## c-Si, In–Ga defect pair (In(Si)–Ga(Si)), charge -1, spin 1/2, about C3v symmetry, nucleus: Si with 4 Si at 2.35 to 2.36 Å, 5.78 Å from the atom with the most spin, mean of 3 alike
DD-PBE0 on HSE06 geometries results
remark: the isotropic part lacks core polarization
isotropic ²⁹Si hyperfine parameter A_iso: -11.7 MHz
b(²⁹Si) (A∥ = a + 2b): -1.91 MHz